DFT results

1. monoclinic ZrO2 (space group P21/c), Ru on Zr's site, charge -3, spin 1/2, about C1 symmetry, nucleus: Zr with 7 O at 2.12 to 2.30 Å and 1 Ru at 2.68 Å, 2.68 Å from the atom with the most spin: PBEsol on HSE06 geometries (remark: hardly checked against measurements for such a metal; this charge is never the stable one; the isotropic part is numerically unsure by about 3 MHz; the isotropic part lacks core polarization) isotropic ⁹¹Zr hyperfine coupling a 1.83 MHz